compound; space group; case; method; result
RuZr3N4; I4/mmm; -; DFT-PBEsol; "calculated density 7.898 g/cm3; mean nearest-neighbour distance 2.206 Å; cell parameter a 4.529 Å; c-axis lattice parameter 8.830 Å; average nearest-neighbor distance at the 6-coordinate Ru site 2.248 Å"
fluorite-type niobium dihydride; -; under uniaxial strain of +2.4% in the [001] direction; DFT-PBEsol; "calculated density 6.783 g/cm3; mean nearest-neighbour distance 1.962 Å; shortest Nb–neighbor distance in the first coordination shell 1.962 Å; longest Nb–neighbour distance in the first coordination sphere 1.962 Å; mean ε_trans -0.791 %"